Calculations on BaPt2In4 (space group Pnma, no. 62) with r²SCAN yield a shear modulus of 28 GPa and a Young's modulus of 75 GPa.
With r²SCAN, we obtain for Y4NiGe8 (space group Pmm2, no. 25) a shear modulus of 53 GPa and a Young's modulus of 131 GPa.